DFT results

AlBN2 [P3m1] by PBEsol -> hole conductivity effective mass (directional harmonic mean) 0.830 m₀
monoclinic GaIn2N4Y [Pm], uniaxial [001] strain of +2% by PBEsol (remark: doubtful) -> hole conductivity effective mass (directional harmonic mean) 1.802 m₀
trigonal elemental selenium (Se) [P3121], (0001) plane strained biaxially by +1.5%, remaining dimensions unchanged by LDA -> hole conductivity effective mass (directional harmonic mean) 0.241 m₀ [experiment: unstrained Se (trigonal, P3121): hole mass = 1.4 m_e (density-of-states)]
tetragonal titanium(IV) oxide (TiO2) [I41/amd], fixed HfO2 cell by vdW-DF (remark: doubtful) -> hole conductivity effective mass (directional harmonic mean) 1.183 m₀ [experiment: unstrained TiO2 (anatase, I41/amd): hole mass = 0.8 m_e (298 K)]
trigonal ordered Ga0.5Al0.5N [P3m1], uniaxial [0001] strain of +0.75% by PBE -> hole conductivity effective mass (directional harmonic mean) 0.704 m₀, strain-induced change in total energy 0.623 meV atom⁻¹, stress along the uniaxial loading direction (positive for tension) 2.495 GPa
rhombohedral Li2O6TiW [R3] by PBEsol -> hole conductivity effective mass (directional harmonic mean) 1.881 m₀
jadeite (NaAlSi2O6) [C2/c], +0.75% biaxial strain in the (001) plane by r2SCAN -> hole conductivity effective mass (directional harmonic mean) 2.548 m₀, strain-induced change in total energy 0.914 meV atom⁻¹, average of the two in-plane principal stresses (tension taken as positive) 2.039 GPa
monoclinic ordered GeS0.25Se0.75 [Pm], (001) plane strained biaxially by +2%, remaining dimensions unchanged by LDA -> hole conductivity effective mass (directional harmonic mean) 0.548 m₀, strain-induced change in total energy 6.021 meV atom⁻¹, average of the two in-plane principal stresses (tension taken as positive) 2.154 GPa
monoclinic potassium hafnium fluoride (K2HfF6) [C2/c] by PBEsol (remark: doubtful) -> hole conductivity effective mass (directional harmonic mean) 7.617 m₀
InGa4P5 [I-4], on the lattice of InGa4As5 by r2SCAN -> hole conductivity effective mass (directional harmonic mean) 0.161 m₀
tetragonal I6PbSnTl2 [P4/mmm] by r2SCAN+rVV10 -> hole conductivity effective mass (directional harmonic mean) 0.059 m₀
trigonal IKMgNiO6 [P312] by mBJ (remark: doubtful) -> hole conductivity effective mass (directional harmonic mean) 4.787 m₀
orthorhombic ClCsI2Pb [Pmmm], under an applied pressure of 1 GPa by PBE -> hole conductivity effective mass (directional harmonic mean) 0.493 m₀
rhombohedral ordered CeCd0.5Hg0.5O3 [R32], (11-20) biaxial strain, ε = +2.4% by PBEsol (remark: doubtful) -> hole conductivity effective mass (directional harmonic mean) 2.713 m₀
ordered PbS0.5Se0.5, nanosheet, under an in-plane biaxial strain of +1% by PBEsol (remark: doubtful) -> hole conductivity effective mass (directional harmonic mean) 0.183 m₀
rhombohedral ordered InSe0.5S0.5 [R3m] by PBE+D3 -> hole conductivity effective mass (directional harmonic mean) 0.214 m₀
orthorhombic I2SSb2Se [Pmn21], uniaxial [010] strain of +2.4% by PBE+D4 (remark: doubtful) -> hole conductivity effective mass (directional harmonic mean) 1.710 m₀
tetragonal Ge2HfO6Sn [I4/m] by PBEsol -> hole conductivity effective mass (directional harmonic mean) 0.874 m₀
monoclinic HgMg5SSe3Te2 [Cm], (100) biaxial strain, ε = -2.4% by PBEsol -> hole conductivity effective mass (directional harmonic mean) 0.416 m₀, strain-induced change in total energy 5.724 meV atom⁻¹, average of the two in-plane principal stresses (tension taken as positive) -1.346 GPa
Cd7SeSTe5 [Cm] by WC -> hole conductivity effective mass (directional harmonic mean) 0.146 m₀
trigonal Al5InSb6 [P31m], (10-10) biaxial strain, ε = -1.2% by GLLB-SC -> hole conductivity effective mass (directional harmonic mean) 0.233 m₀
rhombohedral ordered MgSn0.5Ge0.5O3 [R3] by TASK (remark: doubtful) -> hole conductivity effective mass (directional harmonic mean) 2.580 m₀
HfTiSi2O8 [I-4m2] by PBE (remark: doubtful) -> hole conductivity effective mass (directional harmonic mean) 2.265 m₀
monoclinic GeO7Sc2Si [Cm] by r2SCAN+D3(BJ)-ATM (remark: doubtful) -> hole conductivity effective mass (directional harmonic mean) 2.989 m₀
Sr2MgPb2O7 [P-421m] by r2SCAN (remark: doubtful) -> hole conductivity effective mass (directional harmonic mean) 1.330 m₀
ordered WSe1.5S0.5, nanosheet by PBEsol -> hole conductivity effective mass (directional harmonic mean) 0.442 m₀
tetragonal O6SnSr2Zr [I4/m], (001) biaxial strain, ε = -0.75% by r2SCAN (remark: doubtful) -> hole conductivity effective mass (directional harmonic mean) 2.383 m₀
BaCaSn2O6 [P4/mmm] by LDA (remark: doubtful) -> hole conductivity effective mass (directional harmonic mean) 0.978 m₀
trigonal C3HfSi2 [P3m1] by r2SCAN -> hole conductivity effective mass (directional harmonic mean) 0.384 m₀
Y4AsO4Cl [P2/m] by PBE (remark: doubtful) -> hole conductivity effective mass (directional harmonic mean) 0.704 m₀
orthorhombic InLuN3Sc [Imm2] by PBE -> hole conductivity effective mass (directional harmonic mean) 0.612 m₀
tetragonal Ba2O6SnZr [P4/mmm] by WC -> hole conductivity effective mass (directional harmonic mean) 1.367 m₀